Simulation summary

formula  case  theory  remark  result
hydrolysis of the Si–O bond in the SiO$_2$ cluster model Si(OH)$_3$-OSiH$_3$ by H2O in aqueous solution  4 further explicit waters, in pure water, associative path  ωB97M-V/C-PCM//B3LYP-D4  this method missed its lab check; in ωB97M-V/SMD it lies below a neighboring minimum, so is no barrier from that side  Gibbs energy ΔG of transition state 2 (transfer of hydrogen) relative to the infinitely separated reactants at 25 °C 84.3 kJ/mol; Gibbs free energy change from the isolated reactants to transition state 3 (silicon–oxygen bond scission) at 25 °C 73.1 kJ/mol
aqueous cleavage of the Si-O bond of Si(OH)2(O⁻)-OSiH3 (a cluster model of SiO2 in an alkali) by water (helped by H3PO4)  3 further explicit waters, etchant at 1 mol/L, associative path  PBE0-D3(BJ)/SMD//B3LYP-D4  this method missed its lab check; in ωB97M-V/SMD it lies below a neighboring minimum, so is no barrier from that side  Gibbs energy ΔG of transition state 2 (transfer of hydrogen) relative to the infinitely separated reactants at 25 °C -11.9 kJ/mol; ΔG(TS3, H transfer) vs. separated reactants at 25 °C -8.3 kJ/mol
aqueous scission of the germanium–oxygen bond in Ge(OH)$_3$-OGe(OH)$_3$ (a molecular model for GeO$_2$) by HF in the presence of H$_3$O⁺  3 further explicit waters, etchant at 1 mol/L, its parts already together, associative path  PBE0-D3(BJ)/SMD//B3LYP-D4  this method missed its lab check; in ωB97M-V/SMD it lies below a neighboring minimum, so is no barrier from that side  Gibbs energy ΔG of transition state 2 (transfer of hydrogen) relative to the infinitely separated reactants at 25 °C 17.0 kJ/mol
aqueous cleavage of the Si-O bond of Si(CH(CH3)2)(OH)2-OSiH3 (a cluster model of a low-k film or a silane's monolayer) by HF  3 further explicit waters, etchant at 1 mol/L, associative path  LC-ωPBE-D3(BJ)/SMD//B3LYP-D4  this method missed its lab check; in ωB97M-V/SMD it lies below a neighboring minimum, so is no barrier from that side  Gibbs energy ΔG of transition state 2 (transfer of hydrogen) relative to the infinitely separated reactants at 25 °C 58.1 kJ/mol
the aqueous oxidation of the Ge-H bond of Ge(OH)3-H by peracetic acid  3 further explicit waters, etchant at 1 mol/L, multistep oxidation  ωB97M-V/C-PCM//B3LYP-D4  this method missed its lab check; probably too high, as this functional overestimates saddles with a long O-O bond  TS2 free energy at 25 °C referenced to infinitely separated reactants (H-O bond making, Ge-H and O-O bond breaking) 137.6 kJ/mol
aqueous etch step in which the Si-O bond of the Ti-silicate cluster Si(OH)$_3$-OTi(OH)$_3$ is acid-hydrolyzed with H$_3$O⁺  3 further explicit waters, etchant at 1 mol/L, associative path  ωB97M-V/SMD//B3LYP-D4  this method missed its lab check; in ωB97M-V/SMD it lies below a neighboring minimum, so is no barrier from that side; includes the metal's uptake of water; the metal may hold too few waters; forms with a further bridge, which can be much lower, were left out  Gibbs energy ΔG of transition state 2 (transfer of hydrogen) relative to the infinitely separated reactants at 25 °C 60.6 kJ/mol
the aqueous cleavage of the Si-O bond of Si(OSiH3)2(OH)-OSiH3 (a cluster model of SiO2) by two HF  3 further explicit waters, etchant at 1 mol/L, its parts already together, associative path  PBE0-D3(BJ)/SMD//B3LYP-D4  this method missed its lab check; in ωB97M-V/SMD it lies below a neighboring minimum, so is no barrier from that side  Gibbs energy ΔG of transition state 2 (transfer of hydrogen) relative to the infinitely separated reactants at 25 °C 52.1 kJ/mol; Gibbs free energy change from the isolated reactants to transition state 3 (silicon–oxygen bond scission) at 25 °C 52.8 kJ/mol
breaking of the Mo-O bond in a cluster model of MoO$_3$, MoO$_2$(OH)-OMoO$_2$OH, on reaction with HBr in the aqueous phase  3 further explicit waters, etchant at 1 mol/L, its parts already together, a path on which the metal first binds the new group  ωB97M-V/SMD//B3LYP-D4  this method missed its lab check; the vibrations don't confirm a saddle; includes the metal's uptake of water; the metal may hold too few waters; forms with a further bridge, which can be much lower, were left out  ΔG$_{TS2}$ relative to the free reactants (Mo-O breaking, T = 25 °C) 51.6 kJ/mol
the aqueous oxidation of the Si-H bond of Si(OH)-H on an edge of a ten-atom cage cut from silicon and capped with H, as on a (100) face (a cluster model of silicon) by HO2⁻  3 further explicit waters, etchant at 1 mol/L, multistep oxidation  ωB97M-V/SMD//B3LYP-D4  this method missed its lab check; probably too high, as this functional overestimates saddles with a long O-O bond  Gibbs free energy of TS2 (H–O formation, Si–H and O–O cleavage, H transfer) relative to the separated reactants at 25 °C 49.0 kJ/mol
the aqueous cleavage of the Si-Ge bond of SiH(GeH3)(SiH3)-GeH3 (a cluster model of SiGe) by F⁻  3 further explicit waters, etchant at 1 mol/L, associative path  r2SCAN-D4/SMD//B3LYP-D4  this method missed its lab check; no saddle was found, so a constrained structure stands in for it  ΔG$_{TS2}$ relative to the free reactants (Si-Ge breaking, T = 25 °C) 86.2 kJ/mol
nucleophilic cleavage by F⁻ of the Si–N bond in the Si(OH)$_3$-NH$_2$ cluster model of Si3N4 in aqueous media  no further explicit waters, etchant at 1 mol/L, associative path  DLPNO-CCSD(T)/CBS//B3LYP-D4 plus ωB97M-V/SMD solvation  this method missed its lab check; in ωB97M-V/SMD it lies below a neighboring minimum, so is no barrier from that side; with so few waters the separated reactants lie too high, so the etchant seems too reactive  ΔG$_{TS2}$ relative to the free reactants (Si-N breaking, T = 25 °C) -28.0 kJ/mol
the aqueous cleavage of the Si-O bond of Si(OSiH3)(OH)2-OSiH3 (a cluster model of SiO2) by water (helped by H2PO4⁻)  3 further explicit waters, etchant at 1 mol/L, associative path  ωB97M-V/SMD//B3LYP-D4  this method missed its lab check; in ωB97M-V/SMD it lies below a neighboring minimum, so is no barrier from that side  Gibbs energy ΔG of transition state 2 (transfer of hydrogen) relative to the infinitely separated reactants at 25 °C 55.7 kJ/mol
the aqueous cleavage of the Si-O bond of Si(OH)2-O in the ring Si(OH)2O(SiH2O)2 (a cluster model of strained SiO2) by water (helped by H3PO4)  3 further explicit waters, etchant at 1 mol/L, associative path  LC-ωPBE-D3(BJ)/SMD//B3LYP-D4  this method missed its lab check; in ωB97M-V/SMD it lies below a neighboring minimum, so is no barrier from that side  Gibbs energy ΔG of transition state 2 (transfer of hydrogen) relative to the infinitely separated reactants at 25 °C 59.6 kJ/mol
silicon nitride wet-etch step in which aqueous H₃O⁺ breaks the Si-N bond of the model cluster Si(NH₂)₃-NHSi(OH)₃ by acid hydrolysis  3 further explicit waters, etchant at 1 mol/L, associative path  PBE0-D3(BJ)/SMD//B3LYP-D4  this method missed its lab check; in ωB97M-V/SMD it lies below a neighboring minimum, so is no barrier from that side  Gibbs energy ΔG of transition state 2 (transfer of hydrogen) relative to the infinitely separated reactants at 25 °C -14.9 kJ/mol
aqueous cleavage of the Si-Si bond of SiH(OSiH3)2-SiH3 (a cluster model of silicon's native oxide) by F⁻  3 further explicit waters, etchant at 1 mol/L, associative path  LC-ωPBE-D3(BJ)/SMD//B3LYP-D4  this method missed its lab check; no saddle was found, so a constrained structure stands in for it  free energy of the Si–Si cleavage transition state TS2 at 25 °C relative to the reactants at infinite separation 73.6 kJ/mol
breaking of the B-O bond in a cluster model of B$_2$O$_3$, B(OH)$_2$-OB(OH)$_2$, on reaction with HF in the aqueous phase  3 further explicit waters, etchant at 1 mol/L, associative path  LC-ωPBE-D3(BJ)/SMD//B3LYP-D4  this method missed its lab check; in ωB97M-V/SMD it lies below a neighboring minimum, so is no barrier from that side  Gibbs energy ΔG of transition state 2 (transfer of hydrogen) relative to the infinitely separated reactants at 25 °C 25.8 kJ/mol
the aqueous cleavage of the Ga-P bond of Ga(OH)2(H2O)-PH2 (a cluster model of GaP) by OH⁻  6 further explicit waters, etchant at 1 mol/L, hydrolysis  PBE0-D3(BJ)/SMD//B3LYP-D4  this method missed its lab check; in ωB97M-V/SMD it lies below a neighboring minimum, so is no barrier from that side; includes the metal's uptake of water; the metal may hold too few waters  Gibbs energy ΔG of transition state 2 (transfer of hydrogen) relative to the infinitely separated reactants at 25 °C 9.4 kJ/mol
Si–N bond rupture upon H$_2$SO$_4$ attack on the silicon nitride model compound Si(NH$_2$)$_3$-N(SiH$_3$)$_2$ in aqueous media  3 further explicit waters, etchant at 1 mol/L, its parts already together, associative path  r2SCAN-D4/SMD//B3LYP-D4  this method missed its lab check; in ωB97M-V/SMD it lies below a neighboring minimum, so is no barrier from that side  Gibbs energy ΔG of transition state 2 (transfer of hydrogen) relative to the infinitely separated reactants at 25 °C -54.8 kJ/mol
aqueous Si-Br bond hydrolysis in the halogen-etched Si model cluster SiH$_2$(SiH$_3$)-Br  3 further explicit waters, in pure water, associative path  r2SCAN-D4/SMD//B3LYP-D4  this method missed its lab check; in ωB97M-V/SMD it lies below a neighboring minimum, so is no barrier from that side  free energy of the second transition state (Si–Br bond breaking and hydrogen transfer) with respect to the isolated reactants at 25 °C 3.2 kJ/mol
aqueous cleavage of the B-O bond of [B(OH)F2-OSiH3]⁻ (a cluster model of borosilicate glass) by H3PO4  3 further explicit waters, etchant at 1 mol/L, dissociative path  r2SCAN-D4/SMD//B3LYP-D4  this method missed its lab check; no saddle was found, so a constrained structure stands in for it  ΔG‡(TS2) with respect to the separated reactants for B–O bond formation at 25 °C 48.2 kJ/mol
aqueous-phase hydrolysis of the Si-O linkage by H$_3$O⁺ in the SiF$_3$-OSi(OSiH$_3$)$_3$ cluster representing SiO$_2$  3 further explicit waters, etchant at 1 mol/L, associative path  r2SCAN-D4/SMD//B3LYP-D4  this method missed its lab check; in ωB97M-V/SMD it lies below a neighboring minimum, so is no barrier from that side; probably too high, as the hydronium must stay beside the bond  Gibbs energy ΔG of transition state 2 (transfer of hydrogen) relative to the infinitely separated reactants at 25 °C 46.7 kJ/mol
aqueous-phase Ge–O hydrolysis of Ge(OH)$_3$-OSiH$_3$, a cluster mimicking the oxide on SiGe, with H$_3$O⁺ as the acid  3 further explicit waters, etchant at 1 mol/L, associative path  DLPNO-CCSD(T)/CBS//B3LYP-D4 plus ωB97M-V/SMD solvation  this method missed its lab check; in ωB97M-V/SMD it lies below a neighboring minimum, so is no barrier from that side; probably too high, as the hydronium must stay beside the bond  Gibbs energy ΔG of transition state 2 (transfer of hydrogen) relative to the infinitely separated reactants at 25 °C 61.8 kJ/mol
cleavage of the Si–Ge bond by aqueous OH⁻ in the Si(GeH$_3$)$_3$-GeH$_3$ cluster model of SiGe  3 further explicit waters, etchant at 1 mol/L, associative path  r2SCAN-D4/SMD//B3LYP-D4  this method missed its lab check; no saddle was found, so a constrained structure stands in for it  ΔG$_{TS2}$ relative to the free reactants (Si-Ge breaking, T = 25 °C) 63.7 kJ/mol
breaking of the Ti-O bond in a cluster model of TiO$_2$, Ti(OH)$_3$-OTi(OH)$_3$, on reaction with H$_2$SO$_4$ in the aqueous phase  3 further explicit waters, etchant at 1 mol/L, its parts already together, a path on which the metal first binds the new group  ωB97M-V/C-PCM//B3LYP-D4  this method missed its lab check; in ωB97M-V/SMD it lies below a neighboring minimum, so is no barrier from that side; includes the metal's uptake of water; the metal may hold too few waters; forms with a further bridge, which can be much lower, were left out  ΔG$_{TS2}$ relative to the free reactants (Ti-O breaking, T = 25 °C) -20.8 kJ/mol
hydrolysis of a silicon nitride cage cluster (Si$_4$(NH)$_6$, SiH-NH at the reacting corner, H at the others) at that corner's Si–N bond in water with assistance from H$_3$PO$_4$  3 further explicit waters, etchant at 1 mol/L, associative path  ωB97M-V/SMD//B3LYP-D4  this method missed its lab check; in ωB97M-V/SMD it lies below a neighboring minimum, so is no barrier from that side  free energy of the second transition state (Si–N bond breaking and hydrogen transfer) with respect to the isolated reactants at 25 °C -15.0 kJ/mol
hydrolytic Si–N scission mediated by aqueous H$_3$PO$_4$ in a Si(NH$_2$)$_3$-NHSi(NH$_2$)$_3$ cluster representing silicon nitride  3 further explicit waters, etchant at 1 mol/L, associative path  ωB97M-V/C-PCM//B3LYP-D4  this method missed its lab check; in ωB97M-V/SMD it lies below a neighboring minimum, so is no barrier from that side  Gibbs energy ΔG of transition state 2 (transfer of hydrogen) relative to the infinitely separated reactants at 25 °C -12.2 kJ/mol
scission of the Si-N bond of Si(OH)$_3$-NH$_2$ (a Si3N4 model cluster) by OH⁻ in aqueous solution  no further explicit waters, etchant at 1 mol/L, associative path  ωB97M-V/C-PCM//B3LYP-D4  this method missed its lab check; in ωB97M-V/SMD it lies below a neighboring minimum, so is no barrier from that side; with so few waters the separated reactants lie too high, so the etchant seems too reactive  ΔG$_{TS2}$ relative to the free reactants (Si-N breaking, T = 25 °C) -29.8 kJ/mol
F⁻-induced Si–Ge bond scission in the SiGe model cluster Si(GeH$_3$)$_3$-GeH$_3$ in water  3 further explicit waters, etchant at 1 mol/L, associative path  PBE0-D3(BJ)/SMD//B3LYP-D4  this method missed its lab check; no saddle was found, so a constrained structure stands in for it  ΔG$_{TS2}$ relative to the free reactants (Si-Ge breaking, T = 25 °C) 109.4 kJ/mol
breaking of the In-O bond in a cluster model of In$_2$O$_3$, In(OH)$_2$(H$_2$O)-OIn(OH)$_2$(H$_2$O), on reaction with H$_3$PO$_4$ in the aqueous phase  3 further explicit waters, etchant at 1 mol/L, a path on which the metal first binds the new group  PBE0-D3(BJ)/SMD//B3LYP-D4  this method missed its lab check; in ωB97M-V/SMD it lies below a neighboring minimum, so is no barrier from that side; includes the metal's uptake of water; the metal may hold too few waters; forms with a further bridge, which can be much lower, were left out  Gibbs energy ΔG of transition state 2 (transfer of hydrogen) relative to the infinitely separated reactants at 25 °C -75.7 kJ/mol
oxidative reaction of CH3C(O)OOH with the Ge–Ge linkage of GeH(GeH$_3$)(OH)–GeH$_3$ (a molecular model of germanium) in aqueous medium  3 further explicit waters, etchant at 1 mol/L, multistep oxidation  LC-ωPBE-D3(BJ)/SMD//B3LYP-D4  this method missed its lab check; in ωB97M-V/SMD it lies below a neighboring minimum, so is no barrier from that side  G(TS2, 2 H transfers) − G(separated reactants) at 25 °C 75.6 kJ/mol
breaking of the Ge-O bond in a cluster model of GeO$_2$, GeCl(OH)$_2$-OGeH$_3$, on reaction with HCl in the aqueous phase  3 further explicit waters, etchant at 1 mol/L, its parts already together, associative path  r2SCAN-D4/SMD//B3LYP-D4  this method missed its lab check; in ωB97M-V/SMD it lies below a neighboring minimum, so is no barrier from that side  Gibbs energy ΔG of transition state 2 (transfer of hydrogen) relative to the infinitely separated reactants at 25 °C 17.8 kJ/mol
OH⁻-induced splitting of the Si–Si linkage in Si(SiH$_3$)(OH)$_2$-SiH$_3$ (a molecular model of silicon) in water with N(CH$_3$)$_4$⁺ present  3 further explicit waters, etchant at 1 mol/L, its parts already together, associative path  r2SCAN-D4/SMD//B3LYP-D4  this method missed its lab check; in ωB97M-V/SMD it lies below a neighboring minimum, so is no barrier from that side  free energy of the Si–Si cleavage transition state TS2 at 25 °C relative to the reactants at infinite separation 4.4 kJ/mol